DFT results

| Formula | Space group | Case | Theory | Result | measured |
|---|---|---|---|---|---|
| 2H-stannic sulfide | P-3m1 | under biaxial strain of +1% in the (0001) plane | PBE+D3(BJ) | lattice constant a 3.707 Å; lattice constant c 5.721 Å; density 4.460 g/cm³; mean distance to the nearest neighbour 2.594 Å; shortest distance from Sn to its first shell of neighbours 2.594 Å; longest distance from Sn to its first shell of neighbours 2.594 Å | unstrained SnS2 (hP3, P-3m1): a = 3.64 Å; unstrained SnS2 (hexagonal, P-3m1): density = 4.51 g/cm³ |
| Li2Zn2GaSb | Pm | under biaxial strain of -2.4% in the (001) plane | PBE | lattice constant a 7.535 Å; lattice constant b 4.307 Å; lattice constant c 9.904 Å; density 5.210 g/cm³; mean distance to the nearest neighbour 2.602 Å; shortest distance from Zn to its first shell of neighbours 2.461 Å | - |
| ordered Sc0.5In0.5N | R-3m | [0001] axis strained uniaxially by -1.5% | PBEsol | lattice constant a 3.259 Å; lattice constant c 15.32 Å; density 6.640 g/cm³; mean distance to the nearest neighbour 2.255 Å; shortest distance from N to its first shell of neighbours 2.236 Å; longest distance from N to its first shell of neighbours 2.313 Å | - |
| PbSn | I-4m2 | external pressure of 4 GPa | PBE | lattice constant a 5.957 Å; lattice constant c 3.219 Å; density 9.477 g/cm³; mean distance to the nearest neighbour 3.085 Å; shortest distance from Pb to its first shell of neighbours 3.085 Å; longest distance from Pb to its first shell of neighbours 3.219 Å | - |